Within HSE06 hybrid DFT, TlBi(AsO4)2 in C2 is found to have a calculated min. direct gap of 3.68 eV.

orthorhombic KSnCl3 in P212121, No. 19 was studied in r²SCAN+rVV10, where its calculated min. direct gap equals 3.83 eV.

hexagonal TlZnCl3 in P63/mmc, No. 194 was studied in HSE06 hybrid DFT, where its calculated min. direct gap equals 4.57 eV.

CsTaO3 in Pbcm was studied in r2SCAN meta-GGA, where its calculated min. direct gap equals 4.82 eV.

Within HSE06 hybrid DFT, triclinic YSiAs2F13 in P1, No. 1 is found to have a calculated min. direct gap of 7.07 eV.

CaSiF6 in R-3 was studied in r2SCAN meta-GGA, where its calculated min. direct gap equals 8.77 eV.

When CuAlS2 (chalcopyrite, I-42d) is measured, the band gap is 3.49 eV (direct). tetragonal CuAlS2 in P-4m2, No. 115 was studied in HSE06 hybrid DFT, where its calculated min. direct gap equals 2.76 eV.

BaCu4Se3 in R-3m was studied in HSE06 hybrid DFT, where its calculated min. direct gap equals 0.60 eV.